PBEsol on HSE06 geometries gives indium at the gallium position neighboring a gallium vacancy (InGa–VGa) in alpha-gallium(III) nitride (charge -2, spin 1/2, about Cs symmetry, nucleus: Ga with 4 N at 1.90 to 1.97 Å, 1.9 Å from the atom with the most spin, mean of 2 alike) (remark: the isotropic part lacks core polarization) an isotropic hf interaction constant a of ⁶⁹Ga of -64.7 MHz and an axial hyperfine coupling constant b of ⁶⁹Ga (with A∥ = a + 2b) of 0.11 MHz.
DD-PBE0 on HSE06 geometries gives indium at the gallium position neighboring lithium at the gallium position (InGa–LiGa) in β-gallium(III) oxide [#12] (charge -1, spin 1/2, on the Ga site with 4 O at a mean 1.84 Å and the Ga site with 6 O at a mean 2.00 Å, about C1 symmetry, nucleus: Ga with 6 O at 1.92 to 2.07 Å, 1.98 Å from the atom with the most spin) (remark: the isotropic part lacks core polarization) an isotropic hf interaction constant a of ⁶⁹Ga of -70.8 MHz and an axial hyperfine coupling constant b of ⁶⁹Ga (with A∥ = a + 2b) of -0.76 MHz.